First-principles data

| Compound | Space group | Case | Functional | Remark | Result |
|---|---|---|---|---|---|
| 4H-SiC | P63mc | C on Si's site next to interstitial C, 4H polytype, charge +2, on the Si site with 4 C at 1.88 to 1.89 Å | r2SCAN meta-GGA | such values missed their lab check | initial-state C 1s binding-energy shift from the perfect crystal (mean over 2 atoms 0.7 Å from the defect's centre) 4.24 eV; initial-state C 1s binding-energy shift from the perfect crystal (mean over 4 atoms 1.8 Å from the defect's centre) 2.13 eV; initial-state C 1s binding-energy shift from the perfect crystal (one atom 3.2 Å from the defect's centre) 0.76 eV; initial-state C 1s binding-energy shift from the perfect crystal (one atom 3.7 Å from the defect's centre) 0.62 eV |
| cubic diamond (carbon) | - | hydrogen interstitial defect next to a carbon self-interstitial, charge -1 | r2SCAN meta-GGA | such values missed their lab check | initial-state C 1s binding-energy shift from the perfect crystal (one atom 0.5 Å from the defect's centre) -4.16 eV; initial-state C 1s binding-energy shift from the perfect crystal (one atom 1.5 Å from the defect's centre) -5.79 eV; initial-state C 1s binding-energy shift from the perfect crystal (mean over 2 atoms 1.6 Å from the defect's centre) -1.67 eV; initial-state C 1s binding-energy shift from the perfect crystal (mean over 2 atoms 1.9 Å from the defect's centre) -0.81 eV; initial-state C 1s binding-energy shift from the perfect crystal (one atom 2.0 Å from the defect's centre, the lower in value of 2 sorts there) -1.86 eV; initial-state C 1s binding-energy shift from the perfect crystal (one atom 2.0 Å from the defect's centre, the higher in value of 2 sorts there) -0.51 eV |